Computed values

r2SCAN+rVV10 predicts that Sc-substituted m-phase Hf₀.₅Zr₀.₅O₂ (P21/c) with a Sc cation fraction of 6.25% and a compensating O-vacancy fraction of 1.56% (polar-phase (111) in-plane lattice, ε∥ = +1%, this phase in its lowest-energy epitaxial orientation, single quasirandom Hf₁₅Zr₁₅Sc₂O₆₃ supercell) (remark: not checked against measurements) has a computed band gap (counting any defect levels) of 3.94 eV.
HSE06 on r2SCAN+rVV10 geometries predicts that Ni-substituted m-phase Hf₀.₅Zr₀.₅O₂ (P21/c) with a Ni cation fraction of 6.25% and a compensating O-vacancy fraction of 3.12% (zero stress, one Hf₁₅Zr₁₅Ni₂O₆₂ special quasirandom structure (SQS)) (remark: not checked against measurements) has a computed band gap (counting any defect levels) of 4.42 eV.
HSE06 on r2SCAN+rVV10 geometries predicts that t-HfO₂:In (P42/nmc) with 6.25% In on the cation sublattice and 1.56% charge-compensating V_O on the O sublattice (polar-phase (001) in-plane lattice, ε∥ = 0%, this phase in its lowest-energy epitaxial orientation, single quasirandom Hf₃₀In₂O₆₃ supercell) (remark: not checked against measurements; the tetragonal cell is distorted, and is tetragonal only on average) has a computed band gap (counting any defect levels) of 5.17 eV.
HSE06 on r2SCAN+rVV10 geometries predicts that polar orthorhombic (Pca21) HfO2 with Ga on 12.5% of the cation sites and Nb on 12.5% of the cation sites (stress-free, one quasi-random Hf24Ga4Nb4O64 cell) (remark: not checked against measurements) has a computed band gap (counting any defect levels) of 4.53 eV.
r2SCAN+rVV10 predicts that zb-Al₀.₆₇Sc₀.₃₃N:Si with Si on 6.25% of cation sites and compensating cation vacancies on 2.08% (zero stress, one Al₂₈Sc₁₆Si₃N₄₈ special quasirandom structure (SQS)) (remark: the same calculation in HSE06 missed its lab check) has a computed band gap (counting any defect levels) of 2.25 eV.
r2SCAN+rVV10 gives Pca2₁ ZrO₂ with 6.25% Sc on cation sites, compensated by vacancies on 1.56% of O sites (polar-phase (111) in-plane lattice, ε∥ = -2%, this phase in its lowest-energy epitaxial orientation, single quasirandom Zr₃₀Sc₂O₆₃ supercell) (remark: not checked against measurements) a computed band gap (counting any defect levels) of 3.77 eV.
HSE06 on r2SCAN+rVV10 geometries predicts that Ce-doped antipolar orthorhombic Pbca HfO₂ with 6.25% of the cation sites occupied by Ce (polar-phase (111) in-plane lattice, ε∥ = +3%, this phase in its lowest-energy epitaxial orientation, single quasirandom Hf₃₀Ce₂O₆₄ supercell) (remark: not checked against measurements) has a computed band gap (counting any defect levels) of 3.83 eV.
rev-vdW-DF2 predicts that an AbA-BcB-CbC-stacked MoS₂/WS₂/MoS₂ heterotrilayer (bottom layer first) (registry given bottom first, anions in caps, strained to a shared lattice constant a) (remark: not checked against measurements) has a computed band gap of 1.04 eV.